* MgPSn(10-11) surface (R-3m), 7.6 Å thick film: HSE06 calculated band gap 0.0 eV